Computed values

Compound, Symmetry, Method, Result
GeSi₂C₂Sn, P3m1, MACE-MPA-0 (machine-learned potential), elastic tensor component C44 26.45 GPa
HfZrSiGeO₈, I4̄m2, MACE-MPA-0+D3(BJ) (machine-learned potential), elastic tensor component C44 84.24 GPa; maximum zone-centre phonon frequency ω_max of the modelled cell 938.2 1/cm; mixing energy relative to HfZrSi₂O₈ and HfZrGe₂O₈ in the I4̄m2 structure 4.374 meV/atom; Voigt-Reuss-Hill Poisson ratio ν_VRH 0.316; longitudinal sound speed in the polycrystalline material 7.360 km/s; vt (polycrystal) 3.814 km/s